Simulation summary

[DFT (r2SCAN)] Ge2Sn4Se5Te [P3m1], [1-100]–[11-20] shear strain: +4.5%: mean nearest-neighbor separation = 2.790 Å, shortest center-to-vertex distance in the Te coordination polyhedron = 2.816 Å, maximum distance from Te to its first-shell neighbors = 3.406 Å
[DFT (r2SCAN)] Sb2AsTe [R-3m], using the Bi2AsTe cell parameters: mean nearest-neighbor separation = 3.064 Å, average distance from the Sb site to its 6 nearest neighbors = 3.120 Å